Calculated properties

wurtzite AlN co-doped with Zn (6.25% of cation sites) and W (2.08% of cation sites), stress-free, one quasi-random Al44Zn3WN48 cell by r2SCAN+rVV10 => effective coordination number of Al 4.0, mean bond length of Al 1.889 Å, effective coordination number of Zn 3.9, mean bond length of Zn 2.013 Å, effective coordination number of W 4.0, mean bond length of W 1.871 Å
the gas-phase oxidative addition IrCp(CO) + H2 → IrH2Cp(CO) by collision theory for hard spheres 5 Å across (remark: not checked against measurements; no saddle was found, and the real rate may be far lower; needs a change of spin, so may be far slower; may be far slower at low pressure) => log10 of an upper bound on the rate constant in cm³ molecule⁻¹ s⁻¹ (100 °C, singlet path, high-pressure limit) -8.8, log10 of an upper bound on the rate constant in cm³ molecule⁻¹ s⁻¹ (200 °C, singlet path, high-pressure limit) -8.8, log10 of an upper bound on the rate constant in cm³ molecule⁻¹ s⁻¹ (300 °C, singlet path, high-pressure limit) -8.7, log10 of an upper bound on the rate constant in cm³ molecule⁻¹ s⁻¹ (400 °C, singlet path, high-pressure limit) -8.7
beta-Si3N4, C in an interstitial position, charge +3, spin 1/2, about Cs symmetry, nucleus: N with 1 C at 1.41 Å and 2 Si at 1.73 Å, 1.41 Å from the atom with the most spin by r2SCAN on HSE06 geometries (remark: in a test radical the isotropic part was over 25% off the all-electron value) => isotropic ¹⁴N hyperfine coupling a 19.6 MHz, axial ¹⁴N hyperfine coupling b (A∥ = a + 2b) 7.35 MHz
B2 RuAl (space group Pm-3m), Ge substituting for Ru by r²SCAN (remark: not checked against measurements) => isotropic principal value of the elastic dipole (positive if it expands the crystal) 4.5 eV
Ba-doped rutile TiO2 with 1 Ba replacing Ti and 1 O vacancy per 12 formula units, lowest arrangement found, stress-free, space group P1, the ideal rutile cell's axes a ≤ b by PBEsol (remark: not checked against measurements; the rutile cell is probably only metastable; the rutile cell is partly reconstructed; the rutile cell can't hold a distortion that may lower it) => lattice constant a 4.642 Å, lattice constant b 4.741 Å, lattice constant c 2.948 Å, volume per formula unit 32.39 Å³, largest deviation of a cell angle from 90° 2.9 degrees
gas-phase reaction MoO2Br2 + SiH3OH → MoO2(OSiH3)Br + HBr, second reactant: a molecular model of a lone silanol, in its smallest model; surface modeled: silica by transition-state theory with Eckart tunneling on PW6B95-D3(BJ)//ωB97X-D3(BJ) (remark: not checked against measurements) => log10 of the rate constant in cm³ molecule⁻¹ s⁻¹ (100 °C, high-pressure limit) -20.5, log10 of the rate constant in cm³ molecule⁻¹ s⁻¹ (200 °C, high-pressure limit) -19.3, log10 of the rate constant in cm³ molecule⁻¹ s⁻¹ (300 °C, high-pressure limit) -18.5, log10 of the rate constant in cm³ molecule⁻¹ s⁻¹ (400 °C, high-pressure limit) -17.9
W (110), bare, (cyclopentadienyl)trimethoxohafnium adsorbed on a full inhibitor layer of bis(dimethylamino)dimethylsilane (bound by SiMe2(NMe2)2 → SiC4H12N* + C2H6N*; 1.3 per nm²), 1.48 nm² cell, gas at 10 Pa by transition-state theory on optB88-vdW//r2SCAN+rVV10 (remark: not checked against measurements; with estimated vibrations) => log10 of the equilibrium fractional coverage by the intact molecule, ignoring reactions (250 °C) -7.8
a-HfO2 slab with 6.7 surface OH per nm², TiCl4 adsorbed, 1.19 nm² cell by transition-state theory on HSE06-D3(BJ)//r2SCAN+rVV10 (remark: not checked against measurements; includes a surface proton's move; one patch of a glass that a learned potential made; the adsorbed molecule has a nearly broken bond) => Arrhenius activation energy of molecular desorption (250 °C) 2.32 eV, log10 of the rate constant of molecular desorption in s⁻¹ (150 °C) -9.4, log10 of the rate constant of molecular desorption in s⁻¹ (250 °C) -4.1, log10 of the rate constant of molecular desorption in s⁻¹ (350 °C) -0.5, log10 of the rate constant of molecular desorption in s⁻¹ (450 °C) 2.1
InGaZnO4 (space group P2/m), complex of Li substituting for Zn and N substituting for O, Ga and Zn ordered in rows, charge +1, spin 1/2, on the O site with 2 Ga and 2 Zn at a mean 2.03 Å, about C1 symmetry, nucleus: O with 1 N at 1.35 Å and 1 In at 2.16 Å, 1.35 Å from the atom with the most spin by HSE06 (remark: this charge is never the stable one) => isotropic ¹⁷O hyperfine coupling a -35.8 MHz, axial ¹⁷O hyperfine coupling b (A∥ = a + 2b) -63.3 MHz, quadrupole coupling eQVzz/h of ¹⁷O -11.1 MHz, field-gradient asymmetry η 0.84, net spin on the atom (in its Voronoi cell) 0.361 electrons, net s spin on the atom (in its PAW sphere) 0.007 electrons
HfZrO4 (space group Pc), Ti on Hf's site, an ordered alloy, in its lowest form at each charge by r²SCAN (remark: not checked against measurements) => relaxation volume (charge -2, Fermi level at the valence band top) 3.2 Å³, relaxation volume (charge -2, Fermi level at the conduction band bottom) -1.0 Å³
substitutional fluorine impurity (F_O) in amorphous In-Ga-Zn-O of composition In:Ga:Zn = 1:4:1, charge -1, as a fluoride ion, with two electrons trapped near it, with F bonded to Ga at 2.09 Å, Zn at 2.15 Å, Zn at 2.27 Å by r²SCAN (remark: a learned potential made the glass; the ion has left its site, so it's more like an interstitial near a neutral vacancy) => highest harmonic wavenumber of the defect's atoms, with the host held 343 cm-1, Bader charge of that F -0.82 e
the aqueous cleavage of the Ge-Si bond of Ge(SiH3)2F-SiH3 (a cluster model of SiGe) by water, 3 further explicit waters, in pure water, an alternative to the lowest path found, direct path with no adduct by r2SCAN-D4/SMD//B3LYP-D4 (remark: this method missed its lab check; ωB97M-V's barriers for Ge and SiGe are far above those from measured etch rates) => Gibbs energy barrier at 25 °C (largest rise from the reactants or any minimum reached first) 161.0 kJ/mol
gaseous SiHFBr2⁻, doublet, anion of: dibromofluorosilane by ωB97X-D3(BJ) => Si-H distance 1.492 Å, Si-F distance 1.630 Å, Si-Br distance (center to ligand) 2.451 Å, Br-Si-Br angle 161 degrees, Br-Si-F angle 96 degrees, Br-Si-H angle 96 degrees
TaN(10-11) surface reaction Ta(NH2)F2* → Ta(NH2)F* + F* (ε phase, N-terminated slab) by rev-vdW-DF2 (remark: this method missed its lab check) => activation barrier from the adsorbed reactant 0.47 eV
an O vacancy in amorphous In-Ga oxide (In:Ga = 1:1), mean over 8 sites with 1 In + 2 Ga around the O site by HSE06 (remark: a learned potential made the glass; not checked against measurements; the RPA puts such levels lower in energy; some of its traps are shallow in r2SCAN, and may ionise in a larger cell) => transition level below conduction band (+2/0, with both charges kept at one site) -0.11 eV
Cl-Si(100) (2×1, singly terminated dimer atoms) relative to a-SiO2 at a surface OH coverage of 4.1 nm⁻², initial uptake of SiHCl3 with no inhibitor, precursor at 10 Pa by transition-state theory on rev-vdW-DF2//r2SCAN+rVV10 (no better than guessing on published processes) (remark: this method missed its lab check on sticking probabilities; first steps on ideal surfaces, not a film's selectivity; one patch of a glass that a learned potential made; the limits are for a further step that takes 1 s or no time; the slab has a lower form; this approach missed its lab check on selectivity; uptake on Cl-terminated Si may be too high) => lower limit of log10 of the uptake rate on Cl-terminated Si over that on SiO2 (400 °C) -22.8, lower limit of log10 of the uptake rate on Cl-terminated Si over that on SiO2 (500 °C) -21.4, lower limit of log10 of the uptake rate on Cl-terminated Si over that on SiO2 (600 °C) -20.3, upper limit of log10 of the uptake rate on Cl-terminated Si over that on SiO2 (400 °C) -9.1, upper limit of log10 of the uptake rate on Cl-terminated Si over that on SiO2 (500 °C) -7.7, upper limit of log10 of the uptake rate on Cl-terminated Si over that on SiO2 (600 °C) -6.7
anatase (TiO2)_8 containing 2 substitutional Zr at Ti positions, one quasi-random cell, stress-free by PBEsol (remark: the same calculation in r2SCAN+rVV10 missed its lab check; these methods wrongly put other TiO2 phases below rutile) => energy relative to the rutile phase -68.3 meV per formula unit
sphalerite-type AlN with Ca and Zr occupying 8.33% and 8.33% of the cation sublattice, respectively, stress-free, one quasi-random Al40Ca4Zr4N48 cell by HSE06 on r2SCAN+rVV10 geometries (remark: not checked against measurements) => energy relative to the wurtzite phase 66.4 meV per formula unit
a-SiO2 slab with 4.1 surface OH per nm², reaction O-H* + Hf(NEtMe)4 → O-Hf(NEtMe)3* + HNEtMe (Hf(NEtMe)4 = tetrakis(ethylmethylamido)hafnium) at a full inhibitor layer of butylphosphonic acid (bound by BuPO3H2 + OH* → PC4H10O3* + H2O; 3.4 per nm²), 1.45 nm² cell, gas at 10 Pa by transition-state theory on ωB97M-V//r2SCAN+rVV10 (remark: not checked against measurements; from a constrained structure, not a true saddle; one patch of a glass that a learned potential made; the slab has a lower form; with estimated vibrations) => log10 of the rate constant of the reaction from the adsorbed state in s⁻¹ (250 °C) -37.9
Ru (0001), bare, reaction HfCp2Me2 → Hf(C5H5)Me2* + C5H5* (HfCp2Me2 = bis(cyclopentadienyl)dimethylhafnium), 1.01 nm² cell by rev-vdW-DF2//r2SCAN+rVV10 (remark: r2SCAN+rVV10 missed its lab check on barriers; a higher saddle may lie on the way) => transition-state energy (relative to the separated reactants) -1.88 eV
interstitial H near the interface of amorphous Al2O3 on amorphous In3GaZn2O8, 3.2 Å into the amorphous Al2O3 from interface 1, bonded to 1 O at charge +1, bonded to 2 Al + 1 Zn at charge -1 by TASK (remark: one site in one model; its depth differs with its charge; the same calculation in HSE06 missed its lab check) => effective correlation energy U (charge 0) -3.57 eV
H2S adsorbate on the (010) face of fluorinated β-Ga2O3, 2.9 terminal F/nm² and 8.7 bridging F/nm², coverage 0.73 per nm², intact by r2SCAN+rVV10 (remark: the surface is metastable, as it has a lower form) => net Bader charge on the adsorbate 0.26 e, vacuum level shift on adsorption -0.50 eV
amorphous 1:3:2 indium-gallium-zinc oxide, Ga atom (bonded to 4 O; 3.62 Å from the defect) at an O vacancy (charge +2; the missing O was bonded to 2 In and 1 Ga; nearest metals Ga at 2.0 Å, Ga at 2.4 Å, In at 2.4 Å, In at 3.0 Å and Ga at 3.0 Å) by HSE06 on r2SCAN geometries (remark: such values missed their lab check; a learned potential made the glass; includes a lasting rearrangement of the glass) => quadrupole coupling C_Q of ⁷¹Ga -13.6 MHz
transition state of the gas-phase reaction CoCp2 + SiH(NH2)3 → CoHCp + Si(NH2)3(cyclo[CHCHCHCHCH]), quartet path; second reactant: a molecular model of a hydride on nitride; surface modeled: silicon nitride by ωB97X-D3(BJ) (remark: another of the model's groups binds in the highest saddle, which may lie too low) => Co-C distance (breaking bond) 2.46 Å, Co-C Mayer bond order (breaking bond) 0.43, Si-H distance (breaking bond) 1.64 Å, Si-H Mayer bond order (breaking bond) 0.56, Co-H distance (forming bond) 1.73 Å, Co-H Mayer bond order (forming bond) 0.41